First-principles data

1. trigonal Al2AsGaP2 (P3m1, #156), [11-20] axis strained uniaxially by +1%: r2SCAN mean ε_trans -0.242 %
2. tetragonal BeMnO4Zn2 (I-42m, #121), [110] axis strained uniaxially by -0.8%: HSE06 mean ε_trans 0.299 %
3. wurtzite magnesium telluride, [11-20] axis strained uniaxially by -3%: r2SCAN mean ε_trans 0.958 %
4. BeZnGe2As4 (I-4), -0.5% uniaxial strain along [110]: HSE06 mean ε_trans 0.102 %
5. Hf2NbSe2Te4 (P3m1), +1% uniaxial strain along [11-20]: r2SCAN+D3(BJ) mean ε_trans -0.211 %
6. tetragonal Al4Co5Ge (P4/mmm, #123), [001] axis strained uniaxially by +1%: r2SCAN mean ε_trans -0.324 %
7. rhombohedral HgSTe4Zn4 (R3m, #160), [1-100] axis strained uniaxially by +0.5%: r2SCAN mean ε_trans -0.149 %
8. rhombohedral Mg3S3Se2Zn2 (R3m, #160), [1-100] axis strained uniaxially by -2.25%: PBEsol mean ε_trans 0.756 %
9. tetragonal cadmium diarsenide (I4_122, #98), [110] axis strained uniaxially by -1.5%: HSE06 mean ε_trans 0.275 %
10. trigonal As2GaIn2Sb (P3m1, #156), [0001] axis strained uniaxially by -0.8%: r2SCAN mean ε_trans 0.193 %
11. trigonal AlAs2In3Sb2 (P3m1, #156), [0001] axis strained uniaxially by -1%: r2SCAN mean ε_trans 0.232 %
12. trigonal GeSi2 (P3m1, #156), [0001] axis strained uniaxially by +1.2%: r2SCAN mean ε_trans -0.178 %
13. rhombohedral Mg2S3Te2Zn3 (R3m, #160), [1-100] axis strained uniaxially by -1%: HSE06 mean ε_trans 0.304 %
14. GaBP2 (P-4m2), -0.5% uniaxial strain along [001]: r2SCAN mean ε_trans 0.126 %
15. chalcopyrite MgSiN2 (I-42d), +4.5% uniaxial strain along [110]: r2SCAN mean ε_trans -1.733 %
16. LN-type zinc metatitanate, [0001] axis strained uniaxially by -4.5%: r2SCAN mean ε_trans 1.134 %
17. trigonal S6Sn3Te2Ti (P3m1, #156), [11-20] axis strained uniaxially by -3%: r2SCAN+D3(BJ) mean ε_trans 0.803 %
18. alpha-rhombohedral elemental boron, [11-20] axis strained uniaxially by +0.75%: r2SCAN mean ε_trans -0.112 %
19. hexagonal MoS4W (P-6m2, #187), [11-20] axis strained uniaxially by -3%: r2SCAN+D3(BJ) mean ε_trans 0.561 %
20. tetragonal BaCa2OP2Sr (I4mm, #107), [001] axis strained uniaxially by +0.5%: HSE06 mean ε_trans -0.088 %
21. chalcopyrite copper gallium ditelluride (I-42d, #122), [110] axis strained uniaxially by +1.5%: HSE06 mean ε_trans -0.395 %
22. trigonal AlBP2 (P3m1, #156), [11-20] axis strained uniaxially by -2%: r2SCAN mean ε_trans 0.325 %
23. trigonal Pt2Se4Te2Ti (P-3m1, #164), [11-20] axis strained uniaxially by +1%: r2SCAN+D3(BJ) mean ε_trans -0.384 %
24. orthorhombic bismuth tungsten oxide (Aea2, #41), [010] axis strained uniaxially by -2.25%: r2SCAN mean ε_trans 0.528 %